TASK run on vacant O site near the boundary between non-crystalline ZrO2 and non-crystalline Al2O3, within non-crystalline Al2O3, 0.1 Å from interface no. 1 (remark: one site in one model; includes a wider rearrangement of the stack; a lower structure may be missing; the same calculation in HSE06 missed its lab check) finished: (+2/0) charge transition level above the a-ZrO2 VBM = 3.66 eV
HSE06 run on vacant O site near the boundary between non-crystalline ZrO2 and non-crystalline SiO2, interface 2, depth 4.1 Å into a-SiO2, 2 silicon neighbors (remark: one site in one model; a metastable level; not converged with the cell's size; this method missed its lab check) finished: (+2/+1) charge transition level above the a-ZrO2 VBM = 3.08 eV, (+2/+1) charge transition level below the CBM of amorphous ZrO2 = 1.98 eV, (+2/+1) charge transition level above the a-SiO2 VBM = 3.58 eV, (+2/+1) charge transition level below the CBM of amorphous SiO2 = 3.89 eV